First-principles data

In4Al3P3As4 (space group Cm, #8), Hg substitutional on Al (HgAl) (site 2 of 3), on 1 of 9 sublattice sites | r²SCAN+D3(BJ)-ATM (remark: doubtful: it includes the strain energy of another functional's geometry) | substitutional energy 2.09 eV
Sr2Pt3Al4Ge (space group P-4m2, #115), Ga substitutional on Ge (GaGe), on 1 of 4 sublattice sites | rev-vdW-DF2 (remark: doubtful: it includes the strain energy of another functional's geometry) | substitutional energy -0.13 eV
Mg4Bi2N (space group I4/mmm), (100) surface, 8.7 Å film | r²SCAN | density of states N(E) averaged over approximately E_F ± 0.2 eV 0.322 states/eV per atom
Ti3Ga, slab cut parallel to the (111) plane, approximately 9 Å thick, with Zn on the outermost Ga sites | r²SCAN (remark: doubtful) | electron work function 4.41 eV
VSn2TaTe8 (space group P2/m) | HSE06+D3(BJ) | calculated bandgap 0.00 eV
CaMn2As2 (space group P-3m1, #164), Se substitutional on As (SeAs), on 1 of 12 sublattice sites | r²SCAN+rVV10 (remark: doubtful) | total magnetic moment per cell 0.298 Bohr magnetons | max. atomic spin moment m_s 4.220 Bohr magnetons
Hf2Ti3CN4(110) surface (space group I4mm, #107), d_slab = 6.5 Å | r²SCAN | average nearest-neighbor distance 2.103 Å | separation of the film's two opposite outermost atomic planes 4.584 Å | closest atom–atom distance 1.980 Å
Sr3VSi2O8 (space group P-3m1, #164), As substitutional on Si (As_Si), on 1 of 6 sublattice sites | DD-RSH-CAM (remark: doubtful) | calculated max. energy gap near E_F 2.644 eV
Yb2GdIn3 (space group P-3m1) | PET-OMat-S (machine-learned potential) | atomic volume 26.3 Å3/atom
MoVS3Te (space group P-6m2, #187), neutral S on the Te site (S_Te), 36-atom host supercell, chemical potentials taken from the elemental phases | HSE06+D3(BJ) (remark: doubtful: it includes the strain energy of another functional's geometry) | formation enthalpy -1.26 eV
ZrGa2-type TiAl2, Ru substitutional on Al (RuAl) (site 1 of 3), 12.5% Ru doping | GGA-PBEsol | density of states N(E) averaged over approximately E_F ± 0.4 eV 0.713 states/eV per atom
YSc3In2N6 (space group C2, #5), Si substitutional on N (SiN) (site 1 of 3), on 1 of 18 sublattice sites | HSE | substitutional energy 5.89 eV
Ta5TiWCo5 (space group Cm, #8) | MACE-MPA-0 (machine-learned potential) (remark: not the ground state; doubtful: it relaxed to a cell whose proportions differ from the given one's by over 8%) | polycrystalline shear modulus in the Voigt-Reuss-Hill approximation 55.72 GPa | Hill Young's modulus E_H 154.0 GPa | max. Γ phonon freq. (computed cell) 239.2 1/cm | mixing energy relative to Ti6WCo5 and Ta6WCo5 in the Immm structure -21.30 meV atom⁻¹ | ν_VRH 0.382 | polycrystalline longitudinal sound velocity 4.629 km s⁻¹
MnSe (space group P4/nmm, #129) | r²SCAN0 | calculated max. energy gap near E_F 3.770 eV | calculated E_gap (HOMO-LUMO) 3.770 eV | max. atomic spin moment m_s 4.464 Bohr magnetons [observed: MnSe (NaCl type, Fm-3m): band gap 2.5 eV]
CaMg6La (space group P-6m2, #187), neutral Ca-site vacancy (VCa), 48-atom supercell | r²SCAN | average outward movement of the atoms coordinating the defect site -0.197 Å | largest displacement of a host atom 0.620 Å
CoNi3(11-20) surface (space group P-6m2, #187), d_slab = 3.7 Å | HSEsol | calculated bandgap 0.00 eV